## amorphous SiO₂ surface at a coverage of 4.1 Si-CH₃ groups per nm², C atom (in CH3; bonded to 3 H, and to Si of the surface) of reacted InMe3 (split into C2H6In (on O) and CH3 (on Si)), adsorbate coverage of 0.69 per nm²
PBEsol ΔSCF on r2SCAN+rVV10 geometries results
remark: its lab check passed, but had no case like this; one small patch, and a learned potential made the glass; other products may be lower
core-level C 1s binding energy (from the vacuum level of the adsorbate-free surface, calibrated to one measured line): 289.74 eV

## Si(100)-(2×1):H with H–Si–Si–H dimers, C atom (in C4F5; bonded to 2 C, and to Si of the surface) of reacted hexafluorobutadiene (split into C4F5 (on Si) and F (on Si)), adsorbate coverage of 0.85 per nm²
r2SCAN ΔSCF on r2SCAN+rVV10 geometries results
remark: its lab check passed, but had no case like this; other products may be lower
core-level C 1s binding energy (from the vacuum level of the adsorbate-free surface, calibrated to one measured line): 289.48 eV

## bare Ru(0001) slab, C atom (bonded to 3 H and C; one of 2 alike) of intact adsorbed tricarbonyl(2,3-dimethylbutadiene)ruthenium, adsorbate coverage of 0.99 per nm²
r2SCAN ΔSCF on r2SCAN+rVV10 geometries results
remark: its lab check passed, but had no case like this; at best metastable, as a reacted form is lower; the hole is probably overscreened in this small cell; a charge-transfer final state, so the main line may lie higher
core-level C 1s binding energy (from the Fermi level, calibrated to one measured line): 284.97 eV

## p(2×1)-O/Mo(110) (0.5 ML, threefold hollow), C atom (bonded to H and 2 C; C-C 1.39 to 1.46 Å) of intact adsorbed MgCp2, adsorbate coverage of 0.89 per nm²
PBEsol ΔSCF on r2SCAN+rVV10 geometries results
remark: its lab check passed, but had no case like this; partly dissociated, with a bond stretched by over 18%
core-level C 1s binding energy (from the Fermi level, calibrated to one measured line): 284.02 eV

## pristine surface of amorphous InGaZnO₄, C atom (bonded to H, 2 C and Hf; one of 5 alike) of intact adsorbed HfCp(NMe2)3, adsorbate coverage of 0.86 per nm²
HSE06 ΔSCF on r2SCAN+rVV10 geometries results
remark: its lab check passed, but had no case like this; one small patch, and a learned potential made the glass
core-level C 1s binding energy (from the vacuum level of the adsorbate-free surface, calibrated to one measured line): 290.92 eV

## pristine TiN(100), C atom (in CO; bonded to O, and to Ti of the surface) of the adsorbed product of the step Ru(dmbd)(CO)3 → Ru(dmbd)(CO)2* + CO* (dmbd = 2,3-dimethylbutadiene), adsorbate coverage of 0.86 per nm²
r2SCAN ΔSCF on r2SCAN+rVV10 geometries results
remark: its lab check passed, but had no case like this; the product may have lower forms
core-level C 1s binding energy (from the Fermi level, calibrated to one measured line): 285.85 eV

## NH₂- and NH-covered beta-phase Si₃N₄(0001) (6.0 and 6.0 per nm², respectively), C atom (in CH2O; bonded to 2 H and O, and to N of the surface) of reacted HCHO (turned into CH4NO (with NH2 from the slab, on Si)), adsorbate coverage of 0.67 per nm²
PBEsol ΔSCF on r2SCAN+rVV10 geometries results
remark: its lab check passed, but had no case like this; other products may be lower
core-level C 1s binding energy (from the vacuum level of the adsorbate-free surface, calibrated to one measured line): 291.30 eV

## hydroxylated (1̄11) face of monoclinic-phase HfO₂ bearing 2.3 terminal and 2.3 bridging OH groups per square nanometer, C atom (bonded to 2 F and C) of intact adsorbed hexafluorobutadiene, adsorbate coverage of 0.76 per nm²
PBEsol ΔSCF on r2SCAN+rVV10 geometries results
remark: its lab check passed, but had no case like this; a bond of the surface opens
core-level C 1s binding energy (from the vacuum level of the adsorbate-free surface, calibrated to one measured line): 294.33 eV